DFT results

SevenNet-l3i5 (machine-learned potential) gives VHfTaO₆ (#102) (remark: without LO-TO splitting) an ω_max(Γ) of 795 cm^-1.

MACE-MPA-0 (machine-learned potential) predicts that NiCo₆Ag (#123) (remark: without LO-TO splitting) has an ω_max(Γ) of 237 cm^-1.

SevenNet-l3i5 (machine-learned potential) gives Mg3Y3PtCu2 (P-62m) (remark: without LO-TO splitting) an ω_max(Γ) of 237 cm^-1.

SevenNet-l3i5 (machine-learned potential) predicts that MoPtSi (#65) (remark: doubtful: it relaxed to a cell whose proportions differ from the given one's by over 8%; without LO-TO splitting) has an ω_max(Γ) of 330 cm^-1.

HSE06 gives BaCdO₂ (#123) (remark: without LO-TO splitting) an ω_max(Γ) of 398 cm^-1.

PET-OMat-S (machine-learned potential) predicts that Ni₆Ge₂Si (#189) (remark: without LO-TO splitting) has an ω_max(Γ) of 390 cm^-1.

PET-MAD-S 1.6 (machine-learned potential) gives Fr₃RbAu₄ (#47) (remark: without LO-TO splitting) an ω_max(Γ) of 74 cm^-1.

PET-MAD-S 1.6 (machine-learned potential) gives Ti₂NbAl₉ (#12) (remark: without LO-TO splitting) an ω_max(Γ) of 349 cm^-1.